When an O vacancy near the interface of amorphous Al2O3 on bixbyite In2O3(001) (0.0 Å into the bixbyite In2O3 from interface 1) is calculated with hybrid DFT (HSE06) (remark: one site in one model; a metastable level; this method missed its lab check), the E_V-referenced ε(+1/0) of bixbyite In2O3 is 1.95 eV.